DFT results

[rev-vdW-DF2//PBE0-D3(BJ)] gas-phase reaction Si(CH3)3(OCH(CH2N(CH3)2)(CH3)) → Si(CH3)3(OCH(CH2NCH3)(CH3)) + CH3 (remark: not checked against measurements): ΔrH(298 K) = 317.5 kJ/mol
[r2SCAN] F-43m InAs host with magnesium incorporated at 3.7% of the indium lattice positions (6.6×10²⁰ cm⁻³), periodic supercell, dopant charge state q = 0, undoped r2SCAN+rVV10 cell parameters, site point group -43m (remark: not checked against measurements): average Mg nearest-neighbor distance = 2.583 angstrom, off-site displacement of the magnesium atom = 0.00 angstrom, ⟨dNN⟩ of the replaced atom in the pure host = 2.634 angstrom